Simulation summary

At the one-shot HSE06 on r2SCAN+rVV10 orbitals and geometries level, a free-standing (011) film of 8 cation layers cut from non-polar orthorhombic (Pbcn) HfO2 (indexed on a 4.9 × 5.7 × 5.2 Å cell, with 2 H2O taken up on each face per 38 Å² cell) (remark: not checked against measurements; sensitive to the arrangement of H) shows a change in ionisation energy from the bare film (from the bulk band edge, mean of both faces) of -0.45 eV.